{"compound": "La₂ScInO₆", "space_group": "P2₁/c", "method": "PBEsol", "lowest zone-centre optic mode frequency (negative when imaginary) [cm⁻¹]": 79.06}
{"compound": "tetragonal Heusler FeRh₂Sn", "method": "HSE03", "D(E) averaged from about 0.2 eV below to about 0.2 eV above EF [states/eV per atom]": 0.230, "near-EF spin polarization [%]": -7.42, "maximum site-projected spin moment [Bohr magnetons]": 3.608}
{"compound": "SrLaRu₂Ge₂", "space_group": "P4mm", "method": "r²SCAN", "lattice parameter a [Å]": 4.359, "c-axis length [Å]": 7.184}
{"compound": "SrInSn4", "space_group": "Immm", "method": "MS-PBEl", "D(E) averaged from about 0.2 eV below to about 0.2 eV above EF [states/eV per atom]": 0.417}
{"compound": "TaRuNi4", "space_group": "F-43m", "system": "Co substituting for Ru, 1 in 4", "method": "r²SCAN", "D(E) averaged from about 0.4 eV below to about 0.4 eV above EF [states/eV per atom]": 0.984, "near-EF spin polarization [%]": -18.29, "total spin moment per cell [Bohr magnetons]": 7.073, "maximum site-projected spin moment [Bohr magnetons]": 1.835}
{"compound": "RhAgAuZn₃", "space_group": "I4/mmm", "method": "AM05", "remark": "doubtful: it includes the strain energy of another functional's geometry", "formation energy [eV per atom]": -0.30}
{"compound": "Ni2GeO4", "space_group": "Fd-3m", "system": "Li substituting for Ge, 1 in 4", "method": "r²SCAN", "lattice parameter a [Å]": 8.198, "mean dopant–neighbour distance over the 4 closest atoms [Å]": 1.996, "per-atom volume change ΔV/V0 [%]": -0.918}
{"compound": "HfNb₂Sn", "space_group": "P2₁/m", "system": "(100) surface, 8.5 Å film", "method": "PBEsol", "D(E) averaged from about 0.2 eV below to about 0.2 eV above EF [states/eV per atom]": 0.892}
{"compound": "Ta₄Ga₂C", "space_group": "Pbam", "system": "(100) surface, 10.8 Å film", "method": "HSE06", "D(E) averaged from about 0.2 eV below to about 0.2 eV above EF [states/eV per atom]": 0.523}
{"compound": "Cs2Te3", "space_group": "Immm", "system": "neutral Cs interstitial, 35-atom cell", "method": "r²SCAN+rVV10", "theoretical largest eigenvalue gap in the neighborhood of the Fermi level [eV]": 0.653, "theoretical HOMO-LUMO gap [eV]": 0.000}
{"compound": "CrPd₃Au₂", "space_group": "P2/m", "method": "PBEsol", "lattice parameter a [Å]": 3.958, "b [Å]": 3.863, "c-axis length [Å]": 6.271}
{"compound": "Tl2CSe3", "space_group": "C2/c", "method": "r²SCAN", "remark": "doubtful", "CBM effective mass [m_0]": 1.28}
{"compound": "HfTa₂MoC₃", "space_group": "R3m", "method": "SCAN+rVV10", "remark": "doubtful: it includes the strain energy of another functional's geometry", "formation energy [eV per atom]": -0.55}
{"compound": "WCr", "space_group": "P4/nmm", "system": "(001) surface, 6.0 Å film", "method": "HSE06", "D(E) averaged from about 0.2 eV below to about 0.2 eV above EF [states/eV per atom]": 0.767}
{"compound": "Ag₃SbF₁₂", "space_group": "P-1", "system": "neutral F vacancy (V_{F}) (site 6 of 6), 32-atom cell, from the pure elements", "method": "LDA", "remark": "doubtful: it includes the strain energy of another functional's geometry", "E_f [eV]": 3.28}
{"compound": "Ag₂Cu₇", "space_group": "C2/m", "system": "neutral Cu vacancy (V_{Cu}) (next to 4 Ag and 7 Cu), 27-atom cell", "method": "r²SCAN+rVV10", "D(E) averaged from about 0.4 eV below to about 0.4 eV above EF [states/eV per atom]": 0.288}
{"compound": "Sn₄S₃SeTe₄", "space_group": "P3m1", "system": "neutral Se-on-S antisite (Se_{S}) (site 3 of 3), 36-atom cell", "method": "r²SCAN+D3(BJ)", "mean outward NN displacement Δr around the defect [Å]": 0.041, "largest atomic shift in the host crystal [Å]": 0.041}
{"compound": "HfNbTi₂C₄", "space_group": "Cm", "method": "r²SCAN+D3(BJ)-ATM", "formation energy [eV per atom]": -1.00}
{"compound": "Au₂GeSb", "space_group": "R-3m", "system": "(11-20) surface, 7.9 Å film", "method": "LDA", "remark": "doubtful: it includes the strain energy of another functional's geometry", "γ_surf [J m⁻²]": 0.83}
{"compound": "HfTaNb2S8", "space_group": "C2/m", "system": "sheet, 2 layers", "method": "r²SCAN+D3(BJ)", "work function φ [eV]": 5.61}
{"compound": "ScAg₈", "space_group": "I4/mmm", "system": "neutral Sc-on-Ag antisite (Sc_{Ag}) (next to 11 Ag and 1 Sc), 27-atom cell, Ag-rich", "method": "MACE-MPA-0 (machine-learned potential)", "E_f [eV]": 0.16}
{"compound": "Sn₅As₄P", "space_group": "I4/mmm", "system": "(110) surface, 11.3 Å film", "method": "HSE06", "remark": "doubtful: it includes the strain energy of another functional's geometry", "γ_surf [J m⁻²]": 0.31}
{"compound": "Ba₆Sr₂Pd", "space_group": "Fm-3m", "system": "(111) surface, 21.6 Å film", "method": "HISS", "remark": "doubtful: it includes the strain energy of another functional's geometry", "γ_surf [J m⁻²]": 0.27}
{"compound": "Cd₈S₃Se₅", "space_group": "P3m1", "system": "As at the Se position (As_{Se}) (site 2 of 5), 1 in 15", "method": "DD-PBE0", "remark": "doubtful: the k-mesh, or the interpolation on it, may be too coarse", "total spin moment per cell [Bohr magnetons]": 0.000, "maximum site-projected spin moment [Bohr magnetons]": 0.000}